Calculated properties

According to GGA-PBEsol, cubic Cu<sub>6</sub>MoO<sub>8</sub> [No. 200] (-3.6% uniaxial strain along [110], other dimensions held) has a density of states within about 0.4 eV of the Fermi energy of 0.709 states/eV per atom, a strain energy per atom of 9.179 meV per atom and a uniaxial stress σ (positive in tension) of -7.217 GPa.

At the PBEsol+D3 level, orthorhombic arsenic monoselenide [No. 36] (at 4.5 GPa) shows a density of states within about 0.4 eV of the Fermi energy of 0.363 states/eV per atom.

At the optPBE-vdW level, trigonal Pt<sub>4</sub>Se<sub>8</sub>Te<sub>2</sub>Zr [No. 156] (on the lattice of VPt4Se8Te2) shows a density of states within about 0.4 eV of the Fermi energy of 0.295 states/eV per atom.

According to r²SCAN, Nb7Ni [R-3m] (-0.5% uniaxial strain along [11-20]) has a density of states within about 0.4 eV of the Fermi energy of 0.946 states/eV per atom, a strain energy per atom of 0.163 meV per atom and a uniaxial stress σ (positive in tension) of -0.623 GPa.

At the OFR2 level, monoclinic SbSe<sub>4</sub>Te [No. 12] (R-3m order) shows a density of states within about 0.4 eV of the Fermi energy of 0.330 states/eV per atom.

At the HSE03 level, Al12W2NbTi [Pmmm] (+0.5% uniaxial strain along [100]) shows a density of states within about 0.4 eV of the Fermi energy of 0.272 states/eV per atom.

According to r2SCAN+SOC, monoclinic Al<sub>8</sub>Ir<sub>3</sub>Pt<sub>2</sub>Rh<sub>3</sub> [No. 12] has a density of states within about 0.4 eV of the Fermi energy of 0.265 states/eV per atom.

At the HSE06+D3(BJ) level, C12H8Br2AgN4 [No. 2] (remark: doubtful: a missing or small moment may come from starting with too little spin, or none) shows a density of states within about 0.4 eV of the Fermi energy of 0.104 states/eV per atom.